{"compound": "rhombohedral GaAl4PAs4", "space_group": "No. 160", "method": "PET-OMat-S+D3(BJ) (machine-learned potential)", "shear modulus (Hill average) [GPa]": 41.19, "Young's modulus (Hill average) [GPa]": 104.3, "elastic constant C11 [GPa]": 137.3, "elastic constant C12 [GPa]": 46.95, "elastic constant C13 [GPa]": 38.32, "elastic constant C33 [GPa]": 146.7}
{"compound": "orthorhombic AgSb2Au", "space_group": "No. 65", "system": "at 1.5 GPa", "method": "DFT (LDA)", "lattice constant a [Å]": 3.061, "lattice constant b [Å]": 5.591, "lattice constant c [Å]": 9.890, "density [g/cm³]": 10.76, "mean distance to the nearest neighbour [Å]": 2.901, "shortest distance from Sb to its first shell of neighbours [Å]": 2.894}
{"compound": "orthorhombic SnPbZr2O6", "space_group": "No. 25", "method": "MACE-MPA-0 (machine-learned potential)", "remark": "without LO-TO splitting", "top optical phonon [cm-1]": 664}
{"compound": "rhombohedral Hf5SiN8", "space_group": "No. 166", "system": "at 15 GPa", "method": "DFT-PBEsol", "remark": "doubtful", "hole mass (harmonic mean over directions) [m_e]": 0.582}
{"compound": "InGa2N3", "space_group": "Cmc21", "method": "GLLB-SC", "calculated band gap [eV]": 2.05}
{"compound": "rhombohedral Cd2SeTe", "space_group": "No. 160", "method": "PET-OMat-S (machine-learned potential)", "remark": "without LO-TO splitting", "top optical phonon [cm-1]": 163}
{"compound": "cubic InP", "space_group": "No. 216", "method": "r²SCAN+D3(BJ)", "bulk modulus [GPa]": 69, "experiment": "bulk modulus 71.1 GPa (zincblende, single crystal, 300 K, from measured elastic constants, ultrasonic wave velocities)"}
{"compound": "trigonal Li3Ag3I5Br", "space_group": "No. 156", "method": "DFT (LDA)", "hole mass (harmonic mean over directions) [m_e]": 0.677}
{"compound": "hexagonal TaN", "space_group": "No. 194", "system": "in the MoN lattice", "method": "DFT-PBE", "density of states within about 0.2 eV of the Fermi level [states/eV per atom]": 0.275}
{"compound": "rhombohedral TiNb", "space_group": "No. 166", "system": "at 5 GPa", "method": "PET-OMat-S (machine-learned potential)", "volume [Å³/atom]": 17.5}
{"compound": "orthorhombic Sc2AlInN4", "space_group": "No. 74", "system": "at 6 GPa", "method": "DFT-PBEsol", "longest distance from N to its first shell of neighbours [Å]": 2.295, "change in volume [%]": -2.632}
{"compound": "rhombohedral InGaPSb", "space_group": "No. 160", "system": "-2.4% strain along the [0001] axis, no transverse cell relaxation", "method": "DFT-PBE", "density of states within about 0.2 eV of the Fermi level [states/eV per atom]": 0.139}
{"compound": "orthorhombic PdIr3GeSi", "space_group": "No. 51", "method": "MACE-MPA-0 (machine-learned potential)", "bulk modulus [GPa]": 241}
{"compound": "cubic Al3GaAs4", "space_group": "No. 215", "system": "(111) in-plane biaxial strain of +4.5%", "method": "LDA (VWN)", "calculated smallest direct gap [eV]": 0.328, "experiment": "unstrained Ga0.25Al0.75As (alloy, F-43m): smallest direct gap 2.42 eV (300 K, Schottky barrier photoresponse)"}
{"compound": "Li4OI2", "system": "two-dimensional crystal, biaxially strained in plane by +1.5%", "method": "DFT-PBEsol", "mean distance to the nearest neighbour [Å]": 2.206, "height between the outermost atoms [Å]": 4.675, "shortest distance from Li to its first shell of neighbours [Å]": 1.840, "longest distance from Li to its first shell of neighbours [Å]": 2.037}
{"compound": "trigonal Sn4SiGe3", "space_group": "No. 156", "system": "(0001) in-plane biaxial strain of +3%", "method": "PET-MAD-S 1.6 (machine-learned potential)", "volume [Å³/atom]": 29.9}